According to r2SCAN with semicore states, a Ga atom (bonded to 4 O at 1.82 to 1.85 Å) in low-density non-crystalline InGaZnO4 (mass density 5.24 g/cm³) (defect-free, melt-quenched sample 2) (remark: such values missed their lab check; a learned potential made the glass) has a quadrupole interaction constant C_Q of the ⁷¹Ga nucleus of -6.4 MHz.

According to DD-r2SCAN, Hg on Hf's site in monoclinic HfO2 in P21/c (net spin 0 μB at charge 0 and 1 μB at charge -1) (remark: a lower electronic state was found; such values missed their lab check) has a Franck–Condon relaxation energy in charge state 0 after a vertical transition from charge state -1 of 1.64 eV and a Franck–Condon relaxation energy in charge state -1 after a vertical transition from charge state 0 of 4.37 eV.

According to harmonic transition-state theory on RPBE//rev-vdW-DF2, CH3C(O)NC* dissociation into CH3CO* and CN* on Ru(0001) has a log10 k_fwd (s⁻¹) at 200 °C of -0.4, a log10 k_fwd (s⁻¹) at 300 °C of 1.9, a log10 k_fwd (s⁻¹) at 400 °C of 3.5 and a log10 of the site-normalized backward rate constant in s⁻¹ at unit coverages, 300 °C of 2.3.

At the ωB97M-V//ωB97X-D3(BJ) level, the gas-phase dissociation C2HF3 → CF2=CH + F (parent molecule: trifluoroethylene) (remark: not checked against measurements) shows a bond dissociation energy at 0 K of 5.18 eV.